Calculated properties

LAK on r2SCAN geometries predicts that a Zn atom (bonded to 4 O; 2.35 Å from the defect) (the lower in coupling of 2 such) at interstitial H (charge -1; as a hydroxyl; nearest metals Zn at 2.3 Å, Zn at 2.3 Å, Zn at 2.6 Å, In at 2.6 Å and In at 2.6 Å) in amorphous In-Zn oxide (In:Zn = 1:5) (remark: such values missed their lab check; a learned potential made the glass; metals trap two of the electrons, and in HSE06 such forms are almost never as stable as charge +1) has a zinc-67 quadrupolar coupling C_Q of -30.2 MHz. RPBE//r2SCAN+rVV10 predicts that the etch reaction YF3(s) + 3 HBr(g) → YBr3(g) + 3 HF(g) of YF3 bulk in Pnma (remark: only r2SCAN+rVV10 has a lab check's verdict) has an energy change of the overall reaction per etched atom of 2.79 eV. r2SCAN+rVV10 gives the etch step (*N)2(*NH)Si(OH) + H2O(g) + H2O(g) → (*N)2Si(OH)2···*NH2 + H2O(g) (H2O adding across the Si-N back bond (to *NH), with a second H2O as the proton's relay) on NH2/NH-terminated a-Si3N4 (4.3 NH2 nm⁻², 4.3 NH nm⁻²) (at the Si that starts bonded to O at 1.64, N at 1.71, N at 1.79 and N at 1.86 Å, 1.16 nm² cell) (remark: one patch of a glass that a learned potential made; one site of one small amorphous model; the surface is metastable, as it has a lower form) a vacuum-aligned HOMO level of the starting slab of -4.70 eV and an E_LUMO − E_vac of the slab before reaction of -0.88 eV. r2SCAN predicts that an ordered alloy with Te substituting for 1 of 8 P atoms in InP in F-43m, #216 (neutral In8P7Te cell of symmetry F-43m) has a mean a-axis lattice parameter in terms of the host cell of 6.020 angstrom. r2SCAN gives an In atom (bonded to 6 O; 2.51 Å from the defect) at an O vacancy with one H 4.1 Å away (charge -1; as H on metal; the missing O was bonded to 2 In and 2 Zn; the metals nearest to the vacant site are Zn at 1.6 Å, In at 1.8 Å, In at 2.5 Å, In at 3.1 Å and Zn at 3.3 Å) in indium zinc oxide (amorphous, 1 In per 1 Zn) (remark: not checked against measurements; a learned potential made the glass; metals trap two of the electrons, and in HSE06 such forms are almost never as stable as charge +1; without the cell's charged background, about 0.2 eV higher per unit of positive charge; with the core hole its sign may differ) an initial-state ΔBE(In 1s) vs. the In mean in the defect-free film of -0.02 eV and an In 1s BE shift (initial state only, same atom, defective minus pristine) of 0.39 eV. PBEsol on HSE06 geometries gives the N(O)–Ta(Hf) pair in baddeleyite-type HfO2 (charge +1, spin 1/2, on the O site with 3 Hf at a mean 2.08 Å, about C1 symmetry, nucleus: Hf with 6 O at 2.05 to 2.24 Å and 1 N at 2.16 Å, 2.16 Å from the atom with the most spin) (remark: hardly checked against measurements for such a metal; this charge is never the stable one; the isotropic part lacks core polarization) a ¹⁷⁷Hf Fermi contact hyperfine interaction of -15.8 MHz and an axial part (A∥ − A_iso)/2 of the ¹⁷⁷Hf hyperfine tensor of 1.04 MHz. HSE06 predicts that the Ni(Zr) defect in monoclinic ZrO2 in P21/c, #14 (charge +2, spin 1, about C1 symmetry, nucleus: O with 1 Ni at 2.00 Å and 3 Zr at 2.19 to 2.66 Å, 2.93 Å from the atom with the most spin) (remark: a lower, rearranged state exists) has a ¹⁷O isotropic hyperfine coupling constant of -7.29 MHz, a ¹⁷O dipolar hyperfine coupling T (A∥ = a_iso + 2T) of -6.10 MHz, a ¹⁷O quadrupolar coupling constant C_Q of -5.58 MHz, a nuclear quadrupole coupling asymmetry η of 0.41, a spin density integrated over the atom's Voronoi cell of 0.083 electrons and a s-projected spin magnetization within the atom's PAW sphere of 0.002 electrons. LC-ωPBE-D3(BJ)/SMD//B3LYP-D4 gives the aqueous cleavage of the Si-H bond of SiH(GeH3)2-H (a cluster model of SiGe) by HF with H3O⁺ (3 further explicit waters, etchant at 1 mol/L, its parts already together, direct path with no adduct) (remark: this method missed its lab check) a ΔG(separated reactants → reactant complex) at 25 °C of 27.2 kJ/mol, a free energy barrier measured from the isolated reactants at 25 °C for forming Si–F and breaking Si–H with 3 H transfers of 102.7 kJ/mol and a relative free energy of the product complex (PC) at 25 °C, with the sum of the isolated reactants set to zero of -28.5 kJ/mol. PBEsol ΔSCF on r2SCAN+rVV10 geometries gives a C atom (in C2H4; bonded to 2 H and C, and to Si of the surface) of reacted C2H4 (inserted into a surface Ge-Si bond) on Si0.5Ge0.5(100) with all dimers as OH–Si–Ge–H, alternating in orientation along the row (coverage 0.82 per nm²) (remark: one random arrangement of the alloy; other products may be lower) a C 1s core ionization energy (relative to the vacuum level of the surface with no adsorbate, calibrated using one experimental peak) of 288.49 eV. DD-r2SCAN gives the Zn(Ga)–Zr(Ga) pair in monoclinic Ga2O3 (in its lowest form at each charge) (remark: its two charges lie on unlike sites or axes; not checked against measurements) a (1+/0) thermodynamic transition level above the valence band edge of 1.30 eV, a pressure coefficient of the (+1/0) charge transition level with respect to the valence band edge of -1 meV/GPa and a d[E_C − ε(+1/0)]/dP of 45 meV/GPa. r2SCAN gives a free-standing (110) nanofilm (thickness 0.88 nm) of Os2Al3 in I4/mmm, #139 (4 atomic layers, 300 K, current along [1-1-1]) (remark: not checked against measurements) a ballistic conductance per unit width at E − E_F = -0.2 eV of 5.85 G₀/nm, a ballistic conductance per unit width at E − E_F = -0.1 eV of 6.41 G₀/nm, a ballistic conductance per unit width at E − E_F = +0.1 eV of 4.93 G₀/nm and a ballistic conductance per unit width at E − E_F = +0.2 eV of 4.16 G₀/nm. r2SCAN-D4//ωB97X-D3(BJ) predicts that the gas-phase dissociative electron attachment e⁻ + Ni(allyl)(hfac) → Ni(hfac) + allyl⁻ (hfac: hexafluoroacetylacetonato) (remark: not checked against measurements) has a thermodynamic threshold (T = 0 K) of 2.54 eV. rev-vdW-DF2 gives a 4-atom Re cluster on monolayer WS2 (lowest form found, unreacted with the surface) (remark: the same calculation in r2SCAN+rVV10 missed its lab check; rests on an intact structure that is metastable against reacting with the surface) an energy per atom relative to the bulk metal of 3.67 eV, a per-atom atomisation energy of the adsorbed cluster into gas-phase atoms, leaving the clean slab of 4.41 eV and a fragmentation energy into adsorbed clusters of 2 and 2 atoms of 5.01 eV. r2SCAN gives a C vacancy near the interface of SiO2 on the polar faces of 4H-SiC (model 3) (0.7 Å into the 4H-SiC from interface 2, the C face, (000-1), of 4H-SiC against SiO2, at a site bonded to 4 Si) (remark: one site in one model; the defect moves or rebonds away from this site; includes a wider rearrangement of the stack; not converged with the cell's size; the same calculation in HSE06 missed its lab check) a spacing of the (q/q−1) and (q+1/q) charge transition levels, U_eff = ε(q/q−1) − ε(q+1/q), at q = +1 of -3.55 eV. r2SCAN molecular dynamics predicts that a struck Mg lattice atom in MgO in Fm-3m, #225 (bonded to 6 O, 184-atom cell at 0 K, kicked along [-1 -0.88 -0.23], 42° from pointing at a bonded neighbour, on a line that passes 0.6 Å from the Mg atom 2.9 Å ahead, one trajectory after a recoil of 74 eV) has a PKA displacement at t = 3.25 fs of 0.78 angstrom, a PKA displacement at t = 4.67 fs of 1.11 angstrom, a PKA displacement at t = 7.12 fs of 1.64 angstrom, a PKA displacement at t = 10.34 fs of 2.23 angstrom, a PKA displacement at t = 15.16 fs of 2.75 angstrom and a PKA displacement at t = 22.96 fs of 3.07 angstrom. RPBE//r2SCAN+rVV10 predicts that the removal of one surface atom as SiBr2(g) on Br adsorbed on clean Si(111)-2×2 (adatom and rest-atom structure), 3.9 atoms/nm² (1.53 nm² cell) (remark: not checked against measurements; an upper bound) has a lowest removal energy found among the sites, with any ligands supplied by the surface of 3.50 eV. HSE06 on r2SCAN geometries gives a Zn atom (bonded to 4 O at 1.94 to 2.05 Å) (the lower in coupling of 2 such) in amorphous In-Ga-Zn oxide (In:Ga:Zn = 1:3:6) (defect-free, quenched sample 7) (remark: such values missed their lab check; a learned potential made the glass) a zinc-67 quadrupolar coupling C_Q of 9.6 MHz. r2SCAN on r2SCAN+rVV10 geometries gives a C atom (in C12H10Co2O6; bonded to O, C and 2 Co) of reacted dicobalt hexacarbonyl tert-butylacetylene (rearranged) on clean (10-10)-oriented AlN surface (coverage 0.59 per nm²) (remark: other products may be lower) a ground-state partial charge on C from Bader analysis of 0.43 e. optB88-vdW//rev-vdW-DF2 gives the reaction Si(CH3)2(OC(CH3)(CHC(CH3)(O)))* → Si(CH3)(OC(CH3)(CHC(CH3)(O)))* + CH3* on Pt(111) (remark: not checked against measurements) a reaction energy E_rxn, non-interacting separate adsorbates of -0.45 eV. r2SCAN on r2SCAN+rVV10 geometries predicts that a C atom (bonded to H and C, and to 3 Mo of the surface; one of 2 alike) of intact adsorbed C2H2 on bare Mo(110) slab (coverage 0.89 per nm²) has a ground-state partial charge on C from Bader analysis of -0.65 e, a QTAIM charge of C in the presence of the core hole, including the hole's charge of -1.37 e and an increase in the adsorbate's Bader electron population with the core hole (an overestimate of the charge transfer) of 0.91. RPBE gives C on a Si site at the Si-terminated CoSi2(111)/bcc Ta(110) coincidence interface (one solute atom per 1.22 nm², matched at 5:8 surface cells, rotated by 24.7°, Ta strained by 0.5% and -1.5%) (remark: not checked against measurements; an idealized interface, with no sites tried inside the Ta) a solute binding energy at the most stable site relative to a substitutional site in bulk CoSi2, negative if bound of -1.82 eV. r2SCAN predicts that the N(i) defect in GaAs (net spin 1 μB at charge 0 and 0 μB at charge -1) (remark: such energies were too low in their lab check) has a vertical photoionisation energy for electron release from charge state -1 of 0.60 eV and a photon energy of vertical emission on hole capture at charge -1, if radiative of 0.35 eV. rev-vdW-DF2 predicts that the band of the up-and-down vibration of H bonded to three Rh (one mode per cell) at the reacting site before the step Me* + H* → CH4 (earlier: CH4 dissociates at a bond to H) on bare Rh(111) (1.0 nm² cell) (remark: not checked against measurements) has an infrared intensity per cell for polarization perpendicular to the surface of 0.0 km/mol. HISS gives an O vacancy near the interface of amorphous SiO2 on single-layer MoS2 (6.5 Å into the amorphous SiO2 from interface 2, at a site bonded to 2 Si) (remark: one site in one model; one charge is only metastable; a nearby site is lower; a lower state of another sort isn't counted; not converged with the cell's size; the same calculation in HSE06 missed its lab check) a (+1/0) charge transition level above the VBM of monolayer MoS2 of -2.09 eV. PBE0-D3(BJ)/SMD//B3LYP-D4 predicts that the aqueous cleavage of the Al-As bond of AlCl2(H2O)-AsH2 (a cluster model of AlAs) by OH⁻ (3 further explicit waters, etchant at 1 mol/L, hydrolysis) (remark: this method missed its lab check; in ωB97M-V/SMD it lies below a neighboring minimum, so is no barrier from that side; includes the metal's uptake of water; the metal may hold too few waters) has a ΔG‡(TS2, H transfer) measured from the separated reactants at 25 °C of -68.1 kJ/mol. rev-vdW-DF2//r2SCAN+rVV10 predicts that a neutral Te atom on Ge's site in H-covered Ge(001)-2×1 (1.28 nm² cell) (remark: r2SCAN+rVV10 missed its lab check) has an energy of the atom in the second layer relative to the ninth layer of -0.40 eV, a segregation energy from layer 9 to layer 3 (between dimer rows), negative if favorable of -0.18 eV, a layer-9-to-layer-4 segregation energy, inter-row position, negative values favour segregation of -0.18 eV, an E_seg(9→4), site below a dimer row, negative = favourable of 0.07 eV, a ΔE(9→6), negative when favorable of -0.02 eV and a surface segregation energy from atomic layer 9 to atomic layer 1 (top layer = 1), with the site's H displaced to the gas as ½ H2, negative if favourable of -1.65 eV. LAK on r2SCAN geometries predicts that Br_S-doped cubic ZnS (F-43m) at 3.12% S-site occupancy (8.0×10^20 cm^-3) (periodic array of neutral dopants, at the undoped r2SCAN lattice, no spin-orbit coupling) (remark: not checked against measurements; the Fermi level is uncertain; the sampled k-points may miss some valleys) has a Fermi energy measured from the bottom of the conduction band of 0.910 eV. LDA predicts that wurtzite AlN with Mg on 8.33% of the cation sites and Ti on 8.33% of the cation sites ((0001) film at +1% biaxial strain, one quasi-random Al40Mg4Ti4N48 cell, lowest unconstrained path found for polarization reversal in 48 formula units) (remark: not checked against measurements) has a ΔE_sw (switching barrier) of 76.3 meV per formula unit. r2SCAN on r2SCAN+rVV10 geometries gives intact adsorbed GaCl3 on α-cristobalite SiO2(101) with OSiMe3 and OH coverages of 2.4 and 2.4 nm⁻² (coverage 0.61 per nm²) (remark: one of several forms of this termination) an adsorbate-induced vacuum level shift relative to the adsorbate-free surface of 0.49 eV. r2SCAN ΔSCF on r2SCAN+rVV10 geometries gives a Cl atom (bonded to In of the surface) of the adsorbed product of the step TiCl4 → TiCl3* + Cl* on bare InAs(110) (coverage 0.64 per nm²) (remark: not checked against measurements; the product may have lower forms) a Cl 2p3/2 binding energy shift relative to Cl bonded to Ti in gas-phase TiCl4 of -3.65 eV, an initial-state term of ΔE_B(Cl 2p3/2) relative to Cl attached to Ti in TiCl4 gas of -1.98 eV and a Cl 2p3/2 core-level shift minus its initial-state part, relative to Cl bonded to Ti in gas-phase TiCl4 of -1.67 eV. PBE0-D3(BJ)/SMD//B3LYP-D4 gives oxidation of the Si-Si bond of cluster-model SiGe, Si(OH)3-Si(SiH3)(GeH3)2, by the HO2⁻ ion in water (3 further explicit waters, etchant at 1 mol/L, multistep oxidation) (remark: this method missed its lab check) a ΔG(separated reactants → reactant complex) at 25 °C of -23.5 kJ/mol, a ΔG at 25 °C from the separated reactants to the first transition state (Si–O bond formation with hydrogen transfer) of 22.0 kJ/mol, a Gibbs free energy change for forming the intermediate adduct from the separated reactants at 25 °C of 0.0 kJ/mol, a ΔG‡ of TS2 for Si–O formation with Si–Si cleavage, O–O cleavage and H transfer at 25 °C, measured from the separated reactants of 12.0 kJ/mol and a relative free energy of the product complex (PC) at 25 °C, with the sum of the isolated reactants set to zero of -506.8 kJ/mol. r2SCAN ΔSCF gives a Ga atom (neighbours O at 1.83, 1.85, 1.96 and 1.99 Å; nearest metal Zn at 2.68 Å; 2.74 Å from the defect) at an O vacancy (charge +2; the missing O was bonded to 3 Ga; nearest metals Ga at 2.7 Å, Ga at 2.7 Å, Ga at 3.3 Å, Zn at 3.3 Å and Ga at 3.3 Å) in gallium zinc oxide (amorphous, 2 Ga per 1 Zn) (remark: not checked against measurements; a learned potential made the glass; without the cell's charged background, about 0.2 eV higher per unit of positive charge) a core-electron binding energy shift ΔCEBE of Ga 2p from the Ga mean in the defect-free film of 0.49 eV.